r2SCAN+rVV10 gives the reaction O-H* + MoO2Cl2 → O-MoO2Cl* + HCl on amino-functionalized HfO2(001) (monoclinic phase, μ-NH2 coverage 3.8/nm², μ-OH coverage 3.8/nm²) (1.06 nm² cell) (remark: not checked against measurements; the slab has a lower form) a reaction energy (from the separated reactants to the separated products) of -0.73 eV.
RPBE//r2SCAN+rVV10 predicts that the reaction Ru(C6H6)(chd) → Ru(C6H6)* + chd (Ru(C6H6)(chd) = (benzene)(1,3-cyclohexadiene)ruthenium) on H/O/TiN(111) with a full O layer on the next-layer N sites and an H:O ratio of 1:3, H sitting on O (0.93 nm² cell) (remark: not checked against measurements; a structure isn't fully relaxed) has a reaction energy (from the separated reactants to the adsorbed products) of 2.25 eV and a desorption energy of the gaseous product of -0.26 eV.
HSE06-D3(BJ)//r2SCAN+rVV10 gives the reaction O-H* + Mo(MeCp)(CO)2(NO) → O-Mo(CO)2(NO)* + MeCpH (Mo(MeCp)(CO)2(NO) = dicarbonyl(methylcyclopentadienyl)(nitrosyl)molybdenum) at a full inhibitor layer of (dimethylamino)trimethylsilane (bound by SiMe3(NMe2) + H* → SiC3H9* + C2H7N; 2.8 per nm²) on amorphous SiO2 film surface with an areal OH density of 4.1/nm² (1.45 nm² cell) (remark: not checked against measurements; one patch of a glass that a learned potential made; the slab has a lower form) a reaction energy (from the separated reactants to the adsorbed products) of 1.36 eV and a reaction energy (from the separated reactants to the separated products) of 1.26 eV.
RPBE//r2SCAN+rVV10 predicts that the reaction SiC4H10* + SiC4H9* + H* → Si2C4H11* + C4H9* at a full inhibitor layer of butylsilane (bound by SiH3(nBu) → SiC4H10* + H2; 6.3 per nm²) on clean Ru(0001) (1.57 nm² cell) (remark: r2SCAN+rVV10 missed its lab check on layers' densities and losses; the products may lie far above their lowest places) has a reaction energy (to the adsorbed products) of 2.32 eV.